First-principles data

| crystal | space group | system | theory | remark | result |
|---|---|---|---|---|---|
| pristine (10-10) facet of β-phase Si₃N₄ | - | surface N atom (bonded to 4 Si; 1.9 Å below the adsorbate-free surface's top heavy atom; one of 3 alike) beside intact adsorbed HNMe2, adsorption density 0.76 nm⁻² | r2SCAN+rVV10 | a bond of the surface opens | shortest N–Si bond length 1.84 angstrom; longest N–Si bond length 2.08 angstrom |
| gallium nitride | - | complex of interstitial N and substitutional Si on the Ga site (Nᵢ–Si_Ga), lowest-energy configuration for each charge state | hybrid DFT (HSE06) | the pair may not be bound; not checked against measurements | ε(+2/+1) − E_VBM at ΔV/V = -1.5% (hydrostatic) 0.992 eV; ε(+2/+1) − E_VBM at ΔV/V = +1.5% (hydrostatic) 1.056 eV; defect level E(+2/+1) − E_v, (001) biaxial strain of -2% 0.880 eV; defect level E(+2/+1) − E_v, (001) biaxial strain of +2% 1.019 eV; ε(+2/+1) − E_VBM for the lowest-energy orientation under [100] uniaxial stress at -1% strain 0.944 eV; ε(+2/+1) − E_VBM for the lowest-energy orientation under [100] uniaxial stress at +1% strain 0.988 eV |
| aqueous SiH₂(GeH₃)-OH + H₃PO₄ reaction (Si–O cleavage, SiGe cluster model) | - | 3 additional explicit water molecules, 1 M etchant, direct pathway without adduct formation | LC-ωPBE-D3(BJ)/SMD//B3LYP-D4 | this method missed its lab check | free energy of activation ΔG_act (25 °C, max. rise from reactants or any prior minimum) 64.6 kJ/mol; log₁₀(k_TST/s⁻¹) per bond (25 °C, [etchant] = 1 M) 1.5 |
| gaseous Ta(NtBu) | - | name: (tert-butylimido)tantalum | binary-encounter-Bethe (BEB) theory on Hartree-Fock orbitals with an ωB97M-V threshold | not checked against measurements; its ionization threshold is unsure | total EI cross section (8 eV) 0.498 Å²; total EI cross section (10 eV) 1.65 Å²; total EI cross section (12 eV) 2.96 Å²; total EI cross section (15 eV) 5.08 Å² |
| m-hafnium oxide | - | complex of a H interstitial defect and substitutional Ta on the Hf site (Hᵢ–Ta_Hf), charge -1, spin 1/2, about C1 symmetry, nucleus: Ta with 1 H at 1.79 Å and 7 O at 2.07 to 2.31 Å, part of the defect and with the most spin | PBEsol on HSE06 geometries | transition-metal guests' couplings missed their lab check; the orbital term is left out, and may be large; the isotropic part lacks core polarization | tantalum-181 axial hyperfine constant (A∥ − a)/2 -60.4 MHz |
| titanium disilicide | Fddd, No. 70 | C54 structure, b < a < c, uniaxial strain perpendicular to (010), in-plane lattice parameters fixed | DFT (r2SCAN) | - | elastic strain energy per atom under a tensile strain of 1.2% 2.1 meV/atom; elastic strain energy per atom under a tensile strain of 3% 12.4 meV/atom; elastic strain energy per atom under a tensile strain of 6% 46.1 meV/atom; elastic strain energy per atom under a tensile strain of 9% 96.0 meV/atom; elastic strain energy per atom under a tensile strain of 12% 158.2 meV/atom; elastic strain energy per atom under a tensile strain of 15% 229.3 meV/atom |
| first transition state in the aqueous cleavage of the Ga-O bond of Ga(OH)2(H2O)-OGa(OH)2(H2O) (a cluster model of Ga2O3) by HO2⁻ (keeping its O-O bond) | - | 3 further explicit waters, etchant at 1 mol/L, a path on which the metal first binds the new group; at this point: Ga-O forms and H transfer | B3LYP-D4/C-PCM | - | Ga(central)–O(leaving) bond length 1.962 angstrom; imaginary frequency (absolute value) 448 cm-1; interatomic distance r(Ga-O) for the developing bond 2.155 angstrom; angle between the forming bond and the leaving-group bond 79 ° |
| splitting of chemisorbed HCHO into adsorbed HCO and a hydrogen adatom on Al-terminated NiAl(100) | - | - | rev-vdW-DF2 | not checked against measurements | surface reaction energy ΔE, each adsorbate in its own cell -0.29 eV |
| amorphous InGaZnO4 of low density (4.75 g/cm³) | - | O atom (bonded to 2 Ga and 1 Zn; 3.61 Å from the defect) at an O vacancy with one H 4.3 Å away (charge +1; as H on metal; the missing O was bonded to 2 In and 1 Ga; the metals nearest to the vacant site are Ga at 1.9 Å, In at 2.4 Å, In at 2.9 Å, Zn at 3.3 Å and Zn at 4.0 Å) | LAK on r2SCAN geometries | such values missed their lab check; a learned potential made the glass | ¹⁷O quadrupolar coupling constant C_Q 5.08 MHz |
| attack of OH⁻, accompanied by N(CH₃)₄⁺, that cleaves the Ge–Si bond of GeH₂(OH)-SiH₃ (a molecular model of SiGe) in water | - | associative reaction path, 1 M etchant as a preformed complex, 3 added explicit waters | ωB97M-V/SMD//B3LYP-D4 | this method missed its lab check; ωB97M-V's barriers for Ge and SiGe are far above those from measured etch rates | free energy of activation ΔG_act (25 °C, max. rise from reactants or any prior minimum) 82.8 kJ/mol; decadic logarithm of the Eyring–Polanyi rate per bond in s⁻¹ at 25 °C with the pre-formed etchant complex at 1 mol dm⁻³ -1.7 |
| hexagonal lanthanum oxide | P-3m1, No. 164 | substitutional Cu on the La site (Cu_La), total magnetic moment 1 μB for q = +1 and 0 μB for q = 0 | DFT (r2SCAN) | it has rearranged away from the named sites; the same atoms are lower as another defect; the host itself traps this carrier about as well; this method missed its lab check | donor level (+1/0) above E_v 0.05 eV; donor level (+1/0) below E_c 4.17 eV |
| 2H-MoTe2 (P63/mmc) with Ti on 4.17% of the Mo sites (5.4×10²⁰ cm⁻³) | - | bulk layered crystal, periodic array of neutral dopants, at the undoped r2SCAN+rVV10 lattice, site symmetry mm2, no spin-orbit coupling | r2SCAN on r2SCAN+rVV10 geometries | not checked against measurements; another form is close in energy, and other methods may prefer it; its carriers are neither clearly free nor bound | undoped-host energy of the K conduction-band valley measured from the conduction band minimum 0.139 eV; Δ energy of the K conduction valley above the CBM, doped vs. undoped 0.014 eV; depth of the valence valley at K below the valence band edge in the undoped host 0.071 eV |
| the gas-phase dissociation TaFCl4 → TaFCl3 + Cl | - | - | CCSD(T)//ωB97X-D3(BJ) | not checked against measurements | ΔE_diss(0 K) 3.82 eV |
| 4H-SiC | P63mc | As on Si's site next to Be on Si's site, in its lowest form at each charge | DFT (r2SCAN) | not checked against measurements | minimum eigenvalue of the elastic dipole tensor P(q = -1), electron chemical potential at the VBM (positive for a defect that expands the host) 0.0 eV; middle of the three eigenvalues of the elastic dipole P, charge state q = -1, Fermi level pinned at the VBM, P > 0 for expansion 0.1 eV; largest elastic dipole eigenvalue at charge -1, Fermi energy at the valence-band maximum (positive if the lattice expands) 4.1 eV |
| cyclo[CCCH2CH2CH(O)CCHCH] adsorbed on Ir(100) | - | - | rev-vdW-DF2 | - | net charge of the adsorbed species by Bader analysis -0.93 e; Δφ on adsorption at 1.19 nm² per adsorbate -1.18 eV; maximum harmonic vibrational wavenumber of the adsorbate 3062 cm-1 |
| elementary step SiH₃Cl(ads) → SiH₂Cl(ads) + H(ads) on CO-precovered (5.7 nm⁻²) δ-Ni₂Si(100) with Ni termination, indexed in the b < a < c setting | - | surface cell area 1.05 nm² | rev-vdW-DF2 | this method missed its lab check on clean surfaces' barriers; the layer rearranges into a higher form than its reference, and a lower one may exist | reverse activation energy relative to the separately adsorbed products 0.04 eV; apparent activation barrier, referenced to the gas-phase reactant -1.34 eV; difference in gas-referenced transition-state energy between the covered and clean surfaces (covered − clean) 0.46 eV |